DFT results

Calculations on an Al atom (bonded to 4 O at 1.71 to 1.80 Å; 1.8 Å from the defect's centre; 1.8 Å into the amorphous Al2O3 from the interface) at an O vacancy (charge 0; at the interface) in a stack of Al₂O₃/cation-terminated In₀.₅Ga₀.₅As(001) with PBEsol ΔSCF on HSE06 geometries (remark: atoms' shifts narrowly missed their lab check; one small model of the interface; the alloy is an ordered stand-in; includes a wider rearrangement of the stack; its carriers may lie in a trap of the stack's own; atoms move off their sites; the frozen core made Al's shifts 12% off in test molecules) yield a core-level Al 2p binding-energy shift (relative to the same atom without the defect) of 0.64 eV, an initial-state part of the Al 2p shift (relative to the same atom without the defect) of 0.60 eV and a final-state (screening) part of the Al 2p shift (relative to the same atom without the defect) of 0.04 eV.
With RPBE//r2SCAN+rVV10, we obtain for the reaction HBr(g) → Br(surface) + 1/2 H2(g) on initially unpassivated molybdenum (211) surface with bromine adsorbed to an areal density of 12.4 atoms/nm² (simulation cell with a 0.97 nm² cross-section parallel to the surface) (remark: r2SCAN+rVV10 missed its lab check; a rebuilt layer, which a real surface needn't reach; r2SCAN+rVV10's magnetism here may be an artefact) a mean reaction energy (from zero up to this coverage) of -0.93 eV.
With LDA on PBEsol geometries, we obtain for a random distribution of interstitial nitrogen in IrAl in No. 221 (2.8 for every 100 lattice sites, starting position chosen with an ML potential) (remark: the interstitials may not be on their most stable site; many interstitials left their starting site) a change in energy per interstitial (if begun instead on the site that a DFT search chose) of -0.03 eV.
Calculations on a surface O atom (bonded to 2 Ga, and to Hf of the adsorbate; 1.4 Å below the adsorbate-free surface's top heavy atom) beside the adsorbed product of the step O-Hf(NEtMe)3* + H2O → O-Hf(NEtMe)2(OH)* + HNEtMe (earlier: Hf(NEtMe)4 binds at O-H and loses NEtMe as HNEtMe) on a-InGaZnO₄ (6.9 OH/nm²) (adsorption density 0.86 nm⁻²) with r2SCAN+rVV10 (remark: one small patch, and a learned potential made the glass; the surface is metastable, as it has a lower form; the product may have lower forms) yield a shortest bond length O-Ga of 1.79 Å, a longest bond length O-Ga of 1.86 Å and a bond length O-Hf (to the adsorbate) of 2.25 Å.
With ωB97X-D3(BJ), we obtain for the gas-phase protolysis GeH4 + HN(CH3)2 → GeH3N(CH3)2 + H2 an activation entropy at 298 K and 1 bar (from separated reactants, singlet path) of -143.0 J/(mol K) and a zero-point contribution to the activation enthalpy (from separated reactants, singlet path) of -8.1 kJ/mol.
Calculations on an α-In₂Se₃-type Al₂O₃ monolayer (in a form with sixfold metals and the middle anion centred (AbCaB), on its own relaxed lattice) with DFT-LDA (remark: not checked against measurements) yield an energy relative to the polar form of -136.74 meV per 5-atom cell.
With rev-vdW-DF2, we obtain for an ordered monolayer of the thiol C12H23F3S (R-SH → RS* + H*, R = 12,12,12-trifluorododecyl, H* on a surface anion) on pristine (10-10) face of GaN (surface density 2.43 molecules per nm², 2 in each cell) (remark: this kind of calculation missed its lab check; such changes were mostly too negative) a change in work function on coating (the step in the vacuum level, with no band bending) of -0.60 eV.
With r2SCAN+rVV10, we obtain for the etch step (*Si)2SnCl2 + Cl(g) → (*Si)SnCl3 + *Si• (Cl• breaking the Sn-Si back bond, from the Sn side; once the site has reacted with 1 Cl2; Sn in place of the reacting Si atom) on Si(100)-(2×1) passivated with one Cl per dimer atom (two per dimer) (simulation cell with a 1.18 nm² cross-section parallel to the surface) (remark: not checked against measurements; includes the strain of a crowded layer; without the halogen atom's spin-orbit coupling) an adsorption energy before reaction (negative if bound) of -0.48 eV and a reaction energy (from the separated reactants to the product) of -1.82 eV.
Calculations on a 6-atom Fe cluster on bare RuAl(110) (lowest heaped or upright form) with DFT (PBEsol) (remark: its magnetic state differs between methods) yield a shortest Fe-Fe distance within the cluster of 2.18 Å, a shortest distance to a surface Ru atom of 2.33 Å, a net Bader charge on the cluster of -0.13 e, a net Hirshfeld spin moment on the cluster of 10.9 μB and an adhesion energy against the free cluster frozen in this shape (positive if bound) of 13.34 eV.
Calculations on a surface O atom (bonded to 2 Hf, and to C of the adsorbate; 0.1 Å above the adsorbate-free surface's top heavy atom) beside intact adsorbed CoCp(CO)2 on HfO₂(-111) (monoclinic, clean surface) (adsorption density 0.76 nm⁻²) with r2SCAN ΔSCF on r2SCAN+rVV10 geometries (remark: its lab check passed, but had no case like this) yield a core-level O 1s binding energy (from the vacuum level of the adsorbate-free surface, calibrated to one measured line) of 536.63 eV, a core-level O 1s binding-energy shift (relative to the substrate's own line) of 1.15 eV, an initial-state part of the O 1s shift (relative to the substrate's own line) of 0.72 eV and a final-state (screening) part of the O 1s shift (relative to the substrate's own line) of 0.43 eV.
With r2SCAN+rVV10, we obtain for (Li, Si)-codoped w-AlN with Li on 12.5% and Si on 25% of cation sites (stress-free, one Al₃₀Si₁₂Li₆N₄₈ SQS, most favourable unconstrained ferroelectric reversal path identified in a cell of 48 f.u.) a volume per cation site (at the transition state) of 20.52 Å³, a c/a ratio (at the transition state) of 1.627 and a calculated band gap (at the transition state) of 2.77 eV.
With DFT (PBEsol), we obtain for the vacancy-sulfur pair (V_{O}–S_{O}) in magnesium oxide (lowest-energy state along the hop path) (remark: a rival form or path lies close; not checked against measurements) a relaxation volume (charge 0) of 18.9 Å³.
With r2SCAN+rVV10, we obtain for a single W adatom on a 1-ML pseudomorphic Cu overlayer on Ir(111) (remark: this method missed its lab check on metal adatoms; the added element's arrangement is assumed; one such structure, met by chance) an adsorption energy from the free atom, once it has entered or rearranged the surface of -6.946 eV.
With hybrid DFT (HSE06), we obtain for scandium replacing cadmium (Sc_{Cd}) in Mg₃CdTe₄ in No. 215 (chemically ordered alloy) a distance from the Sc atom to its nearest neighbour, Te (charge 0) of 2.89 Å and a displacement of the Sc atom from the lattice site (charge 0) of 0.01 Å.
Calculations on the aqueous conversion of [Sb(C2H4NO2)2(OH)(H2O)] (distorted pentagonal pyramidal, singlet, ligand bound by 2 amine N and 2 carboxyl O) to [Sb(C2H4NO2)2(OH)] (seesaw, singlet, ligand bound by 2 amine N and 1 carboxyl O) (balanced by liquid water; ligand, in any protonation state: glycinate) with LC-ωPBE-D3(BJ)/SMD//B3LYP-D4 with no outer waters (remark: not checked against measurements) yield a standard Gibbs energy change at 25 °C of -8.1 kJ/mol.
With harmonic transition-state theory on rev-vdW-DF2, we obtain for the reaction Rh(MeCp)* + H* → Rh* + MeCpH* on Rh(100) (MeCpH: 1-methylcyclopentadiene) (remark: this method missed its lab check on barriers; a ligand is bound by another atom than usual; an adsorbate's ring lies on the surface, and has nearly left its metal; the saddle is only one stage's, and another may be higher; the barrier may be far too high, as the path may not begin at the reactant's lowest pose; DFT didn't follow the whole path) a log10 of the forward rate constant in s⁻¹ (200 °C, per site at unit coverages) of -2.4, a log10 of the forward rate constant in s⁻¹ (300 °C, per site at unit coverages) of 0.3 and a log10 of the forward rate constant in s⁻¹ (400 °C, per site at unit coverages) of 2.2.